[TASK on r2SCAN geometries] scandium-doped R3m InGaZnO4 with a dopant concentration of 3.1×10²¹ cm⁻³ (25% of the gallium sites), Ga and Zn on separate crystal planes, periodically arranged neutral dopants, cell fixed to the undoped r2SCAN one, spin-orbit interaction omitted (remark: the same calculation in HSE06 missed its lab check): calculated doped-minus-undoped band gap difference using the host-like band edges = 0.270 eV
[RPBE on r2SCAN+rVV10 geometries] one Ag atom on free-standing pristine graphene, at 6% biaxial tension (remark: not checked against measurements): energy barrier for passing through the monolayer from the landing site = 9.08 eV